orthorhombic Cd₃Hg₂S₄Te in Imm2, at 2 GPa | r²SCAN | longest S bond length in the first coordination shell 2.562 Å | relative volume change -3.332 %
ZrIr2Pd in P4/mmm | GGA-PBEsol | θD from the mean sound velocity 398.9 K
rhombohedral Ag₃VS₃Se in R3m | GGA-PBEsol (remark: doubtful) | average high-frequency dielectric constant 6.455 | polarization-averaged long-wavelength refractive index 2.541
tetragonal YPdRhGe₂ in I4̄m2 | r²SCAN | volume per atom 17.7 Å³/atom
cubic Au₃Cu in Pm3̄m | MS2 (remark: doubtful: the k-mesh, or the interpolation on it, may be too coarse) | N(E) within ~0.2 eV of EF 0.316 states/eV per atom | avg. Fermi velocity vF 8.310 10⁵ m/s
tetragonal YCo₂SiSb in I4mm | r²SCAN+SOC | computed band gap 0.00 eV
cubic CsRbNaAlH₆ in F4̄3m, (001)-plane biaxial strain: +1% | LDA | volume per atom 14.0 Å³/atom
tetragonal MgZrN₂ in I4₁/amd | LAK (remark: doubtful: it includes the strain energy of another functional's geometry) | ΔHf -1.56 eV atom⁻¹
D022 TaAl₃, (100)-plane biaxial strain: -0.5% | GGA-PBEsol | lowest ω_opt(Γ) (< 0 if imaginary) 165.2 1/cm
tetragonal RhIn₂ in P4/mmm | r²SCAN-L (remark: doubtful) | N(E) within ~0.2 eV of EF 0.507 states/eV per atom
orthorhombic VRuPtAu in Pmmm, (100)-plane biaxial strain: -3% | GGA-PBEsol (remark: without LO-TO splitting) | highest optical phonon frequency at Γ 242 1/cm
monoclinic Bi₃SbS₄Te₂ in Pm | HSE06+D3(BJ) | volume per atom 26.8 Å³/atom
tetragonal Hf₄GaSi in I422 | HSE06 | ΔHf -0.63 eV atom⁻¹
orthorhombic CdBe₂STe₂ in C222 | HSE06 | computed Eg (direct) 1.177 eV | hole effective mass (harmonic mean over directions) 0.306 m_e
tetragonal SrPtPb₃ in I4mm, at 5 GPa | HSE06 (remark: without LO-TO splitting) | highest optical phonon frequency at Γ 169 1/cm
triclinic ordered Si₀.₅Ge₀.₅O₂ in P1, ε_biax = +1% in the (100) plane, all other strains zero | r²SCANh | computed band gap 6.10 eV